{"formula": "the reaction Ti(NH3)(Cp)* → Ti(NH3)* + (Cp)* on N/Ti-terminated TiN(100)", "xc": "optB88-vdW//rev-vdW-DF2", "remark": "the same calculation in rev-vdW-DF2 missed its lab check", "activation energy from the adsorbed reactant [eV]": 1.87}
{"formula": "an adlayer of CH3CH(CH3)O on Si-terminated TiSi(210) (axes b < c < a)", "case": "0.97 nm² cell", "xc": "rev-vdW-DF2", "WF at 1.0 per nm² [eV]": 4.14, "average Bader charge per adsorbate at a coverage of 1.0 nm⁻² [e]": -0.50, "WF at 2.1 per nm² [eV]": 3.87, "average Bader charge per adsorbate at a coverage of 2.1 nm⁻² [e]": -0.51, "WF at 3.1 per nm² [eV]": 3.66, "average Bader charge per adsorbate at a coverage of 3.1 nm⁻² [e]": -0.52}
{"formula": "C-type yttrium oxide", "case": "point defect Mo_{Y}, Wyckoff 8a site, 6-fold coordinated by O, mean neighbour distance 2.28 Å", "xc": "r2SCAN with HSE06 band edges", "remark": "less sure for a partly filled d or f shell; the host's gap may be too narrow", "E(3+/2+) - E_VBM [eV]": 2.08, "E_CBM - E(3+/2+) [eV]": 3.58, "E(2+/+) - E_VBM [eV]": 2.77, "E_CBM - E(2+/+) [eV]": 2.88, "E(+/0) - E_VBM [eV]": 3.31, "donor ionization energy (+/0) [eV]": 2.34}
{"formula": "MgO (magnesium oxide)", "case": "point defect Pd_{i}, at the chemical-potential limit giving the lowest formation energy, Δμ(Pd) = 0 eV (elemental reference)", "xc": "r2SCAN with HSE06 band edges", "remark": "a lower state may be missing; an unsure finite-size correction; not checked against measurements", "formation energy in the +3 charge state with the Fermi level at the valence band maximum [eV]": 3.91}
{"formula": "elementary step HCN* → CH* + N* at the Al/Rh-terminated (110) surface of RhAl", "xc": "rev-vdW-DF2", "remark": "not checked against measurements", "ΔE_r (each adsorbed species calculated separately) [eV]": 0.77}
{"formula": "the gas-phase dissociative ionization e⁻ + AlCl2(OtBu) → AlCl2⁺ + OtBu + 2 e⁻", "xc": "B2GP-PLYP-D3(BJ)//ωB97X-D3(BJ)", "remark": "not checked against measurements", "thermodynamic threshold energy at 0 K [eV]": 12.81}
{"formula": "O-site F in amorphous In-Ga mixed oxide ([In]:[Ga] = 3:1)", "case": "at an O site with original bond lengths of 1.93 and 1.93 Å (Ga–O) and 2.13 Å (In–O)", "xc": "r2SCAN", "remark": "a learned potential made the glass; not checked against measurements; one site in one model; in a larger cell the conduction band may take its electrons", "E_CBM - E(+/-) [eV]": -2.06}
{"formula": "gas-phase ion-pair formation e⁻ + LaCl3(SMe2) → LaCl2(SMe2)⁺ + Cl⁻ + e⁻", "xc": "r2SCAN-D4//ωB97X-D3(BJ)", "remark": "not checked against measurements", "thermodynamic threshold energy at 0 K [eV]": 7.00}
{"formula": "*WOBr3 → *WOBr2 + *Br over W(110)", "xc": "RPBE//rev-vdW-DF2", "remark": "a bond is so stretched that an adsorbate may be little more than its pieces; the barrier may be too low, as DFT didn't follow the whole path; the path may not begin at the reactant's pose; DFT didn't follow the whole path", "activation energy from the adsorbed reactant [eV]": 0.23}
{"formula": "perovskite SrTiO3 with 1 Y for Ti and 1 interstitial H in 8 formula units", "case": "lowest arrangement found, stress-free, space group P1, pseudocubic axes a ≤ b ≤ c, single domain at 0 K and fixed strain", "xc": "PBEsol", "remark": "the same calculation in r2SCAN+rVV10 missed its lab check; the field probably drives it into or near another form; the cell is polar, so this may be a frozen ferroelectric's response; omits the quantum motion that keeps real SrTiO3 non-polar", "b-axis relative permittivity between −1 and +1 MV/cm": 150, "ΔP_b at 1 MV/cm (stiffer polarity) [μC/cm²]": 5.35, "stored energy density U under an electric field of 1 MV/cm in the less polarizable sense along b [J/cm³]": 2.47, "P_ind along b at 1 MV/cm (softer field polarity) [μC/cm²]": 21.02, "stored energy density U under an electric field of 1 MV/cm in the more polarizable sense along b [J/cm³]": 10.44}
{"formula": "In-Ga-Zn oxide (amorphous, 3:1:1 metal atomic ratio)", "case": "In atom (bonded to 5 O; to 6 O without the defect; 2.19 Å from the defect) at an O vacancy (charge +2; the missing O was bonded to 3 In; nearest metals In at 2.1 Å, In at 2.2 Å, In at 2.3 Å, In at 3.2 Å and In at 3.3 Å)", "xc": "r2SCAN", "remark": "not checked against measurements; a learned potential made the glass; without the cell's charged background, about 0.2 eV higher per unit of positive charge; with the core hole its sign may differ", "In 1s XPS binding energy shift (initial-state approximation) referenced to the mean of all In sites in the defect-free film [eV]": 0.48, "change in the atom's initial-state In 1s binding energy on introducing the defect [eV]": 0.68}
{"formula": "dissociative electron capture by gaseous Pt(CO)3 to form the Pt(CO)2⁻ anion and neutral CO", "xc": "ωB97M-V//ωB97X-D3(BJ)", "remark": "not checked against measurements", "thermodynamic threshold energy at 0 K [eV]": 0.09}
{"formula": "splitting of chemisorbed SiBrI into adsorbed SiBr and an iodine adatom on Si-terminated Mo3Si(110)", "xc": "RPBE//rev-vdW-DF2", "remark": "not checked against measurements", "ΔE_r (each adsorbed species calculated separately) [eV]": -0.20}
{"formula": "Al3Sc (scandium trialuminide)", "sg": "No. 221", "case": "isolated 1.02 nm thick (100) slab, 5 atomic planes, top and bottom surfaces terminated by aluminum", "xc": "RPBE on rescaled r2SCAN geometries", "remark": "not checked against measurements", "excess energy with respect to bulk at 0 K with metallic aluminum as the reference for surplus atoms [eV/atom]": 0.243, "excess energy normalised by nominal surface area (T = 0 K, extra atoms referred to aluminum metal) [J/m2]": 1.14}
{"formula": "an isolated pair of neutral Na and Ge atoms", "case": "lowest electronic state found, relative to the separate atoms", "xc": "scalar-relativistic r2SCAN", "remark": "not checked against measurements", "two-body interaction energy at 1.6 Å separation [eV]": 5.535, "two-body interaction energy at 1.8 Å separation [eV]": 2.191, "two-body interaction energy at 2 Å separation [eV]": 0.278, "two-body interaction energy at 2.2 Å separation [eV]": -0.764, "two-body interaction energy at 2.4 Å separation [eV]": -1.274}
{"formula": "an intermediate of the gas-phase ligand exchange Nb((CH3)3CN)(N(CH3)2)3 + BH3 → NbH((CH3)3CN)(N(CH3)2)2 + BH2N(CH3)2", "case": "singlet, with both the old and the new bonds", "xc": "PW6B95-D3(BJ)//ωB97X-D3(BJ)", "remark": "not checked against measurements", "enthalpy relative to the separated reactants at 298 K [kJ mol⁻¹]": -199.7}
{"formula": "4H-silicon carbide", "case": "P_{C}-N_{C} associate, 4H polytype, charge +1, spin 1/2, on the hexagonal site of C and the hexagonal site of C, about C1 symmetry, nucleus: Si with 4 C at 1.87 to 1.89 Å, 2.76 Å from the atom with the most spin", "xc": "r2SCAN on HSE06 geometries", "remark": "sensitive to the k-mesh; the isotropic part lacks core polarization", "isotropic part of the ²⁹Si hyperfine tensor [MHz]": -27.1, "anisotropic ²⁹Si hyperfine constant b (A∥ = a + 2b) [MHz]": -0.91}
{"formula": "zinc-blende CdS", "sg": "F-43m", "case": "F on S's site, in the growth that favours it most, with chemical potentials relative to the elements of -3.75 eV for F and -1.61 eV for S", "xc": "r2SCAN with HSE06 band edges + a hydrogenic model with r2SCAN's band mass", "remark": "not converged with the cell's size; not checked against measurements", "formation energy in the 0 charge state with the Fermi level at the valence band maximum [eV]": 1.38}
{"formula": "clean (110) surface of NiAl", "case": "reaction H2 → H* + H*, 10 Pa gas pressure, 0.92 nm² cell", "xc": "transition-state theory on r2SCAN+rVV10", "remark": "this method missed its lab check on barriers; assumes that the H is carried off", "lg(r_net / s⁻¹) per site, competing pathways excluded, T = 150 °C": 3.6, "lg(r_net / s⁻¹) per site, competing pathways excluded, T = 250 °C": 3.6, "lg(r_net / s⁻¹) per site, competing pathways excluded, T = 350 °C": 3.6, "lg(r_net / s⁻¹) per site, competing pathways excluded, T = 450 °C": 3.5}
{"formula": "clean copper (111) surface", "case": "tricarbonyl(trimethylenemethane)ruthenium adsorbed on a full inhibitor layer of 1-octanethiol (bound by OctSH → C8H17S* + ½ H2; 6.1 per nm²), less one molecule per cell,, A = 1.48 nm² per cell", "xc": "rev-vdW-DF2//r2SCAN+rVV10", "remark": "not checked against measurements", "molecular E_ads, negative for exothermic adsorption [eV]": -0.50}
{"formula": "slab model of the orthorhombic Pca21 ZrO2 (010) surface (free-standing, 2 cation layers)", "case": "polar along c, each face carrying 2 H2O per 27 Å² surface cell", "xc": "one-shot HSE06 on r2SCAN+rVV10 orbitals and geometries", "remark": "this method missed its lab check; sensitive to the arrangement of H; the k-mesh can miss a band edge", "mean bulk-based ionization potential (IP) of the top and bottom surfaces [eV]": 7.76}
{"formula": "Ru(0001)-(2×2) with 0.25 ML of O in hcp sites", "case": "surface Ru atom (bonded to H and 9 Ru, and to Si of the adsorbate; 1.2 Å below the adsorbate-free surface's top heavy atom; one of 2 alike) beside reacted SiH3 (split into SiH2 (on O and Ru) and H (on Ru)), 0.99 nm⁻² coverage", "xc": "r2SCAN+rVV10", "remark": "other products may be lower", "Ru–H bond length [Å]": 1.70, "minimum Ru–Ru bond length [Å]": 2.60, "upper end of the Ru–Ru bond-length range [Å]": 2.72, "r(Ru_surf–Si_ads) [Å]": 2.47}
{"formula": "gaseous GeCl2(OMe)", "case": "name: dichloro(methoxo)germanium", "xc": "ωB97X-D3(BJ)", "Hirshfeld spin on the OMe ligand": 0.14}
{"formula": "MgCl2(10-14)", "case": "reaction Mg* + 2 Cl* + 2 NH3(g) → Mg vacancy + MgCl2(NH3)2(g) at a top Mg atom (originally bonded to 5 Cl), 1.56 nm² cell", "xc": "rev-vdW-DF2//r2SCAN+rVV10", "remark": "not checked against measurements", "overall reaction energy per atom removed [eV]": 0.85}
{"formula": "Ni5Al3", "sg": "Cmmm", "case": "0.2 at.% excess Al, with the a axis shorter than b", "xc": "RPBE + dilute-defect thermodynamics", "remark": "the same calculation in r2SCAN missed its lab check on diffusion in compounds; a lower path may exist; a lower form of the defect may exist", "apparent a-axis diffusion activation energy at 300 °C, Ni antisite–vacancy complex mechanism, formation plus migration [eV]": 4.30}
{"formula": "chd adsorbed on Si-terminated C49-TiSi2(021) (axes a < c < b)", "case": "chd: 1,3-cyclohexadiene", "xc": "rev-vdW-DF2", "remark": "this method missed its lab check", "adsorption energy (negative values indicate binding) [eV]": -1.38, "formation energy relative to CH4(g) and H2(g) [eV]": 5.17}
{"formula": "Y/Nb co-substituted Pca2₁ ZrO2 (Y on 6.25% of cation sites, Nb on 6.25% of cation sites)", "case": "Zr28Y2Nb2O64 SQS (one configuration), (001) film strained biaxially by -2%, collective polarization reversal with role reversal of polar and spacer layers", "xc": "LDA", "remark": "not checked against measurements", "energy barrier to polarisation reversal, ΔE_b [meV per formula unit]": 32.4, "relative energy of the reversed state (initial state = 0, dopants not redistributed) [meV per formula unit]": -1.3, "spontaneous polarization P_s (half the switched charge along c) [μC/cm²]": 61.5}
{"formula": "Σ13 (320)[001] symmetric tilt grain boundary in diamond-cubic Si", "xc": "r2SCAN", "smallest Si-Si interatomic spacing [Å]": 2.30}
{"formula": "gaseous BMe2(NSi2H6)", "case": "name: (disilylamino)dimethylborane", "xc": "r2SCAN-D4//ωB97X-D3(BJ)", "remark": "not checked against measurements", "adiabatic IE [eV]": 8.60}
{"formula": "bare RuAl(110)", "case": "surface Ru atom (bonded to 6 Al and 4 Ru, and to I of the adsorbate; 0.1 Å above the adsorbate-free surface's top heavy atom; one of 2 alike) beside reacted HI (split into I (on Ru) and H (on Ru)), coverage 1.00 per nm²", "xc": "RPBE ΔSCF on r2SCAN+rVV10 geometries", "remark": "its lab check passed, but had no case like this; other products may be lower", "Ru 3d5/2 core-level shift with respect to the substrate line [eV]": 0.03}
{"formula": "InGaZnO4 in a low-density amorphous state at 5.24 g/cm³", "case": "Zn atom (bonded to 4 O; 2.27 Å from the defect) at an O vacancy holding one H (charge +1; as H on metal; the missing O was bonded to 2 In and 2 Zn; nearest metals In at 2.0 Å, Zn at 2.2 Å, In at 2.2 Å, Zn at 2.3 Å and Ga at 3.4 Å)", "xc": "LAK on r2SCAN geometries", "remark": "such values missed their lab check; a learned potential made the glass", "⁶⁷Zn NQCC (C_Q) [MHz]": -34.3}
{"formula": "α-bismuth telluride", "case": "point defect B_{Bi}, dopant-favourable growth limit, (Δμ_B, Δμ_Bi) = (0, -0.67) eV with respect to the elements", "xc": "r2SCAN+rVV10 with HSE06 band edges", "remark": "the defect may not keep this charge in a larger cell; not checked against measurements", "formation energy in the -1 charge state with the Fermi level at the valence band maximum [eV]": 2.58, "formation energy in the -2 charge state with the Fermi level at the valence band maximum [eV]": 3.64}